Calculated properties

Niobium substituting for tantalum (site 2 of 4) in Ta4WTiC6 (tantalum tungsten titanium carbide) (space group P3m1) (1 in 16) was studied in r2SCAN+SOC (remark: doubtful: it includes the strain energy of another functional's geometry), where its substitution energy equals -0.10 eV. Calcium substituting for molybdenum in MoAs2 (molybdenum arsenide) (space group C2/m) (1 in 12) was studied in HSE06, where its substitution energy equals 1.09 eV. Gallium substituting for aluminum (4-fold site) in Ba-In-Al compound Ba5InAl5 (space group P-6m2) (1 in 15) was studied in HSE06 (remark: doubtful: the cells may differ in a second way, such as a distortion that only some of them made, so their differences needn't come from the stated change), where its substitution energy equals -0.37 eV. Platinum substituting for copper in CuSiO3 (space group Pmma) (1 in 6) was studied in MS1 (remark: not the ground state; doubtful: it includes the strain energy of another functional's geometry), where its substitution energy equals 1.92 eV. Indium substituting for germanium (5-fold site) in ThIr2Ge2 (thorium iridium germanide) (space group Cmme) (1 in 12) was studied in HSE06, where its substitution energy equals 1.62 eV. Lead substituting for arsenic in a sheet of AsP (1 in 16) was studied in PET-OMat-S (machine-learned potential), where its substitution energy equals 0.53 eV. Tellurium substituting for tin in černýite (Cu2CdSnS4) (1 in 4) was studied in r2SCAN, where its substitution energy equals 2.50 eV. Within r2SCAN, potassium substituting for rubidium in Cs3RbCu2As2 (cesium rubidium copper arsenide) (space group Pm) (1 in 4) is found to have a substitution energy of 0.00 eV. Within r2SCAN+SOC, germanium substituting for carbon (next to 1 Mo and 3 Si) in WMoSi3C5 (space group R3m) (1 in 20) is found to have a substitution energy of 2.94 eV. C substituting for B in Ca3IrNi6B2 (space group C2/m) (1 in 6) was studied in HSE06 (remark: doubtful: it includes the strain energy of another functional's geometry), where its substitution energy equals 0.85 eV. Ba substituting for La (next to 4 Ag and 8 Si) in La2AgSi3 (space group Fmmm) (1 in 8) was studied in HSE06, where its substitution energy equals 1.30 eV. Within r2SCAN, bromine substituting for oxygen in rhombohedral BaTiO3 (1 in 21) is found to have a substitution energy of 5.00 eV. Within r2SCAN, Pt substituting for Ni (next to 2 Cr, 2 Fe and 8 Ni) in CrFeNi6 (space group P4/mmm) (1 in 24) is found to have a substitution energy of -0.49 eV. Within PBEsol, lead substituting for silver in Ba-Ag-Ga compound Ba4Ag2Ga (space group R-3m) (1 in 8) is found to have a substitution energy of -0.70 eV. Within HSE06, antimony substituting for cadmium in CdSnZn2Te4 (cadmium tin zinc telluride) (space group I-4) (1 in 4) (remark: doubtful) is found to have a substitution energy of 2.51 eV. Sulfur substituting for nitrogen in Mn7PdN2 (manganese palladium nitride) (space group P4/mmm) (1 in 8) was studied in r2SCAN, where its substitution energy equals 1.11 eV. Hafnium substituting for tin in Sr2SnO4 (strontium tin oxide) (space group P42/ncm) (1 in 4) was studied in MACE-MPA-0 (machine-learned potential), where its substitution energy equals -5.83 eV. Within r2SCAN, copper substituting for gold in Pt-Au compound Pt3Au (space group Pm-3m) (1 in 8) is found to have a substitution energy of -0.70 eV. Gallium substituting for vanadium in D022 VAl3 (space group I4/mmm) (1 in 9) was studied in HSE06, where its substitution energy equals 3.30 eV. Tantalum substituting for molybdenum (site 2 of 2) in MoN (molybdenum nitride) (space group P63/mmc) (1 in 16) was studied in PET-OMat-S (machine-learned potential), where its substitution energy equals -1.70 eV. Within r2SCAN, zinc substituting for magnesium in Mg-Nb-Ga compound MgNbGa2 (space group P4/mmm) (1 in 8) is found to have a substitution energy of -0.05 eV. Within AM05, Ag substituting for Pd in PdNiGa (space group P4/nmm) (1 in 8) (remark: doubtful: it includes the strain energy of another functional's geometry) is found to have a substitution energy of 0.78 eV. Hg substituting for B in CuBS2 (space group I-42d) (1 in 10) was studied in TM (remark: doubtful: it includes the strain energy of another functional's geometry), where its substitution energy equals 2.16 eV. Nitrogen substituting for antimony in InSb-I (1 in 16) was studied in PET-OMAD-S (machine-learned potential), where its substitution energy equals 1.33 eV.